First-principles data

[DFT (r2SCAN)] amorphous InZnO_x (In/Zn = 1/5), Zn atom (with a share of the trapped electrons; neighbours O at 1.95 and 2.03 Å; H at 1.78 Å; nearest metal Zn at 2.42 Å; 1.78 Å from the defect) at an O vacancy holding one H (charge -1; as H on metal; the missing O was bonded to 4 Zn; nearest metals Zn at 1.8 Å, Zn at 1.9 Å, Zn at 2.2 Å, Zn at 2.8 Å and Zn at 3.4 Å) (remark: a learned potential made the glass; it may ionize in a larger cell; metals trap two of the electrons, and in HSE06 such forms are almost never as stable as charge +1): change in s-orbital occupation in the atomic sphere relative to the same atom in the defect-free structure = 0.08
[DFT (r2SCAN)] InGaZnO4 in the amorphous phase, Ga atom (with a share of the trapped electrons; neighbours O at 1.96, 2.04, 2.10 and 2.20 Å; nearest metal In at 2.74 Å; 3.24 Å from the defect) at interstitial H (charge -1; as a hydroxyl; nearest metals Ga at 2.5 Å, Ga at 2.7 Å, In at 2.8 Å, Ga at 3.2 Å and Zn at 3.2 Å) (remark: a learned potential made the glass; it may ionize in a larger cell; metals trap two of the electrons, and in HSE06 such forms are almost never as stable as charge +1; includes a lasting rearrangement of the glass): change in s-orbital occupation in the atomic sphere relative to the same atom in the defect-free structure = 0.17